monoclinic ordered In0.4Ga0.4Al0.2As [#8], (010) face, 6.2 Å film by SCAN → VBM depth below vacuum 5.3 eV
trigonal MgZn2Te3 [#156], (11-20) face, 6.5 Å film by DFT-PBEsol → VBM depth below vacuum 5.4 eV
monoclinic BiSbS3 [#12], 2D form, 1 layer by HSE06@PBE → VBM depth below vacuum 6.6 eV
monoclinic ordered In0.6Al0.2Ga0.2As [#8], (010) face, 6.3 Å film by DFT-PBEsol → VBM depth below vacuum 5.0 eV
O3-NaCoO2 [R-3m], (11-20) surface, 7.2 Å film by DFT-r2SCAN → VBM depth below vacuum 3.6 eV
orthorhombic GaAl2PAs2 [#44], (010) face, 18.0 Å film by PBE+SOC → VBM depth below vacuum 5.2 eV
GaAlO3 [R3c], (11-20) surface, 9.8 Å film by DFT-PBEsol → VBM depth below vacuum 7.1 eV
ferroelectric LiTaO3 [#161], (11-20) face, 10.3 Å film by DFT-PBEsol → VBM depth below vacuum 6.8 eV
trigonal CaCd2P2 [#164], (11-20) face, 4.3 Å film by DFT-PBE → VBM depth below vacuum 4.7 eV
GeAsSe, In substituting for Ge (site 2 of 2) in a sheet, 1 in 8 by r²SCAN+D3(BJ) → VBM depth below vacuum 5.9 eV
monoclinic GeSiN2O [#9], (010) face, 11.3 Å film by HSE06@PBE → VBM depth below vacuum 7.5 eV
rhombohedral CdHfO3 [#161], (11-20) face, 11.0 Å film by DFT-r2SCAN → VBM depth below vacuum 6.5 eV
TlGaSSe, point defect S_{Se}^{0} in a sheet, 36-atom cell by DFT-PBE (remark: doubtful) → VBM depth below vacuum 5.3 eV
tetragonal GaPO4 [#82], (100) face, 4.9 Å film by DFT-PBEsol → VBM depth below vacuum 8.2 eV
GeCrTe3, point defect Sb_{Ge} in a sheet, 1 in 6 by HSE03 (remark: doubtful) → VBM depth below vacuum 5.2 eV
tetragonal CrNbO4 [#119], (100) face, 7.7 Å film by DFT (LDA) → VBM depth below vacuum 5.1 eV